{"formula": "transition state for B diffusion into Ir(100)", "case": "1.7 B/nm², most stable subsurface site at depth ≤ 2.15 Å ↔ most stable site at depth 2.15–4.3 Å", "xc": "rev-vdW-DF2", "remark": "the real surface reconstructs, unlike this one; the saddle leads to a state with a displaced host atom", "height h of B above the top atoms of the bare surface [angstrom]": -0.25, "minimum B–Ir interatomic distance [angstrom]": 1.99, "q_Bader(B) [e]": 0.54}